[r2SCAN] tetragonal gadolinium disilicide [I41/amd]: number of 5d electrons per gadolinium atom in filled states = 2.3, Gd 5d-band center vs. E_F (occupied states) = -3.08 eV, number of 4f electrons per gadolinium atom in filled states = 7.1, Gd 4f-band center vs. E_F (occupied states) = -5.47 eV, number of 3p electrons per silicon atom in filled states = 2.8, Si 3p-band center vs. E_F (occupied states) = -4.38 eV
[r2SCAN] tetragonal SrFeNiP2 [I-4m2]: volume per atom = 17.2 Å3/atom
[r²SCAN+U+rVV10 shifted to the HSE06 gap] monoclinic RbWBr6 [C2/c]: calculated absorption onset relative to the band gap = 0.31 eV, direct-transition absorption onset at α = 10 × 10⁴ cm⁻¹ = 1.71 eV, linear absorption coefficient (direct transitions, 589 nm) = 16 per μm, theoretical maximum power conversion efficiency of a 0.5 μm thick solar cell from direct absorption = 23.8 %
[r2SCAN] orthorhombic ZrPdPt4 [Cmcm]: Pd NQCC (absolute value) = 84.2 MHz, position of the highest-frequency peak in the palladium NQR spectrum = 25.3 MHz
[r2SCAN] monoclinic La2Al2Ge2C [C2/m]: L* = 75, redness (a*) = -3, b* value = -1, C* = 3
[r²SCAN+U] cubic Na4TlCu3F12 [Im-3]: magnetisation μ_0M = 0.089 T, spin polarisation at the Fermi level = 100 %
[r2SCAN] orthorhombic La3Ni2Sn7 [Cmmm]: volume per atom = 24.9 Å3/atom
[r2SCAN] MoP [Pnma]: mean ε2 over 800–2500 nm (interband only, no Drude term) = 34